Calculated properties

We ran DFT-PBEsol on the (100) facet of Na3Tl2Br5 (C2/m, no. 12) (6.3 Å thick film) and found that its electron affinity χ is 3.02 eV.
When CuAsSe2 (Pnma) is calculated with rVV10, the Hill shear modulus is 16.35 GPa, the Young's modulus (Voigt–Reuss–Hill average) is 43.11 GPa and the VRH Poisson's ratio is 0.319.
We ran WC on sodium incorporated on the strontium sublattice (site 1 of 2) in BaSr2Cu (R3m, no. 160) (on 1 of 14 sublattice sites) and found that its density of states within about 0.4 eV of the Fermi energy is 0.836 states/eV per atom.
We ran DFT (r2SCAN) on the (010) facet of ordered Sc0.5Ga0.25Al0.25N (C2/m, no. 12) (4.6 Å thick film) and found that its calculated band gap is 0.90 eV.
We ran DFT-PBEsol on the (001) facet of Ti5Co6Zn (Immm, no. 71) (6.2 Å thick film) and found that its surface energy σ is 2.34 J/m2.
We ran PBEsol+D3 on I substituting for S in NaLiH2S2 (C2) (1 in 8) (remark: doubtful) and found that its calculated width of the largest electronic gap close to E_F is 1.614 eV.
We ran DFT-PBEsol on Y6MoO12 (R-3, no. 148) and found that its calculated width of the largest electronic gap close to E_F is 2.318 eV and its calculated energy of the lowest unoccupied state relative to the highest occupied state is 2.318 eV.
We ran HSE03 on molybdenum incorporated on the cadmium sublattice in chalcopyrite CdSnAs2 (I-42d, no. 122) (on 1 of 8 sublattice sites) and found that its calculated energy of the lowest unoccupied state relative to the highest occupied state is 0.033 eV.
We ran HISS on Hf11CdSi8 (I4/m, no. 87) and found that its density of states within about 0.4 eV of the Fermi energy is 0.367 states/eV per atom.
When the (100) surface of Mg2Cd3Se2Te3 (I-4m2) (6.7 Å film) is calculated with DFT-PBEsol, the surface energy σ is 0.35 J/m2.
When Co2CuPtNi3 (P-1, no. 2) is calculated with hybrid DFT (HSE06), the calculated band gap is 0.00 eV.
When the (110) facet of TaNb2W3 (P4/mmm, no. 123) (6.8 Å thick film) is calculated with DFT (r2SCAN), the E_vac − E_F is 4.75 eV.
When cerium incorporated on the niobium sublattice in NbS (P3m1, no. 156) (on 1 of 18 sublattice sites) is calculated with DFT-PBEsol, the density of states within about 0.4 eV of the Fermi energy is 0.719 states/eV per atom.
When neutral nickel on the antimony site (4-fold site) in Sr2Ni4SnSb3 (P-4m2, no. 115) (30-atom supercell, referenced to the pure elements) is calculated with hybrid DFT (HSE06) (remark: doubtful: it includes the strain energy of another functional's geometry), the defect formation energy is 1.86 eV.
We ran r2SCAN+rVV10 on H3OBr (R3m) (remark: doubtful: it relaxed to a cell whose proportions differ from the given one's by over 8%) and found that its volume per atom is 12.4 A^3/atom.
When Pd4Mg3Al (Im-3m) is calculated with PET-OMAD-S (machine-learned potential), the highest zone-center phonon frequency of the computed cell is 309.7 1/cm and the ΔH_mix relative to PdAl (Pm-3m) and PdMg (Pm-3m) is -12.47 meV/atom.
When germanium incorporated on the phosphorus sublattice in Sr3Ca3As4P2 (P-62m, no. 189) (on 1 of 6 sublattice sites) is calculated with DFT (r2SCAN) (remark: doubtful), the total spin magnetic moment of the cell is 0.500 μ_B and the largest local magnetic moment (spin contribution) is 0.101 μ_B.
We ran DFT (r2SCAN) on the (100) surface of BaPtNiAl5 (Imm2) (10.3 Å film) and found that its surface energy σ is 1.32 J/m2.
We ran CAM-B3LYP on Re substituting for Sn in CaSnO3 (R-3) (1 in 8) and found that its calculated energy of the lowest unoccupied state relative to the highest occupied state is 5.471 eV, its total spin magnetic moment of the cell is 3 μ_B and its largest local magnetic moment (spin contribution) is 1.812 μ_B.
We ran hybrid DFT (HSE06) on a neutral Ti vacancy (next to 1 Al, 8 Ru and 5 Ti) in Ti2Ru3Ni2Al3 (P4mm) (40-atom cell) and found that its density of states within about 0.4 eV of the Fermi energy is 0.291 states/eV per atom.
We ran BEEF-vdW on the (100) facet of GdCoSi3 (I4mm, no. 107) (8.1 Å thick film) and found that its E_vac − E_F is 4.38 eV.
When cobalt incorporated on the nickel sublattice in Li2NiO6I (R3, no. 146) (on 1 of 4 sublattice sites) is calculated with DFT-PBEsol (remark: doubtful), the energy of substitution is -0.80 eV.
When Ir3Rh3Pt2Al8 (Fmm2) is calculated with hybrid DFT (HSE06), the calculated band gap is 0.00 eV.
We ran DFT (LDA) on neutral arsenic on the cadmium site in BeCdGe2As4 (I-4, no. 82) (32 atoms per supercell) and found that its calculated energy of the lowest unoccupied state relative to the highest occupied state is 0.000 eV.
We ran DFT (r2SCAN) on the (010) surface of In5N2As2Sb (Cm) (6.0 Å film) and found that its surface energy σ is 0.57 J/m2.
We ran revTPSS on ordered Na2AlScTe1.5Se2.5 (Cm, no. 8) (remark: doubtful: it includes the strain energy of another functional's geometry) and found that its formation energy from the elements is -1.18 eV/atom.
We ran HISS on V5Se3S (Cm, no. 8) and found that its density of states within about 0.4 eV of the Fermi energy is 0.410 states/eV per atom.
We ran DFT-PBEsol on aluminum incorporated on the gallium sublattice in MgPt5Ga (P4/mmm, no. 123) (on 1 of 4 sublattice sites) and found that its energy of substitution is -0.65 eV.
When the (010) facet of LaPdGaAl2 (Imm2, no. 44) (8.7 Å thick film) is calculated with DFT (r2SCAN), the surface energy σ is 1.25 J/m2.
When a film, in (010) orientation, of Pd8AgZn2 (slab thickness of about 10 Å, surface indexed in the ordered cell) is calculated with DFT-PBEsol, the E_vac − E_F is 4.99 eV.
We ran DFT (r2SCAN) on Cu3Si (P6_3/mmc, no. 194) and found that its density of states within about 0.2 eV of the Fermi energy is 0.256 states/eV per atom.
We ran hybrid DFT (HSE06) on V6CrRu5 (Immm, no. 71) and found that its volume per atom is 12.9 A^3/atom.